Within PBE0, NaB₃O₅ (space group P2₁/c) is found to have a lattice parameter a of 9.100 Å, a cell length b of 11.043 Å, a c-axis lattice parameter of 12.100 Å and a ∠(a, c) of 90.97 °.
Within G0W0 from r2SCAN, VCuRb₂S₄ (space group Fddd) (on the r2SCAN+rVV10 structure) is found to have a computed bandgap energy of 2.50 eV.